crystal	space group	case	functional	remark	result
tetragonal MoNi<sub>9</sub>Sb<sub>2</sub>	P4/mmm	-	MACE-MPA-0 (machine-learned potential)	-	lowest optical phonon frequency at Γ (imaginary shown as negative) 71.69 cm⁻¹
tetragonal GePt<sub>8</sub>	I4/mmm	-	OFR2	doubtful: it includes the strain energy of another functional's geometry	formation enthalpy -0.09 eV/atom
rhombohedral MoO<sub>12</sub>Y<sub>6</sub>	R-3	-	rMS-RPBEl	doubtful: it includes the strain energy of another functional's geometry	formation enthalpy -3.16 eV/atom
Br<sub>3</sub>In<sub>2</sub>P<sub>3</sub>Si<sub>2</sub>	-	free-standing 2D crystal, in the Al<sub>2</sub>Si<sub>2</sub>P<sub>3</sub>Br<sub>3</sub> lattice	hybrid DFT (HSE06)	-	mean nearest-neighbour (NN) spacing 2.243 angstrom; geometric thickness (center to center of the outermost atoms) 4.130 angstrom; average distance from the In site to its 3 nearest neighbors 2.425 angstrom
trigonal Au<sub>3</sub>Ga<sub>2</sub>	P-3m1	-	hybrid DFT (HSE06)	-	calculated electronic band gap 0.00 eV
tetragonal Al<sub>2</sub>AuLiSe<sub>4</sub>	I-42m	-	DFT-LDA	doubtful: it includes the strain energy of another functional's geometry	formation enthalpy -0.74 eV/atom
triclinic C<sub>4</sub>H<sub>10</sub>S	P1	-	rVV10	doubtful	a 4.947 angstrom; unit cell dimension b 5.625 angstrom; c 9.717 angstrom
fluorite-type lead(IV) oxide	-	-	rSCAN	-	near-Fermi-level density of states (DOS, window half-width ≈ 0.2 eV) 0.241 states/eV per atom; mean Fermi speed 2.115 10⁵ m/s
TaMn2Ga	P4/mmm	+3.6% biaxial strain in the (001) plane	DFT (PBEsol)	-	average volume per atom 13.5 Å3/atom
Hg2Ge2PAs3	C2, #5	-1% biaxial strain in the (001) plane	DFT (r2SCAN)	-	a 8.290 angstrom; unit cell dimension b 11.14 angstrom; c 8.434 angstrom; volumetric mass density 6.839 g/cm³; mean nearest-neighbour (NN) spacing 2.441 angstrom; shortest As–X distance (X in the first shell) 2.422 angstrom
Ti2MoGe6	C222	-0.5% biaxial strain in the (001) plane	hybrid DFT (HSE06)	-	calculated electronic band gap 0.00 eV
rhombohedral Al<sub>2</sub>HfN<sub>4</sub>V	R3m	-	DFT (PBEsol)	-	average volume per atom 9.2 Å3/atom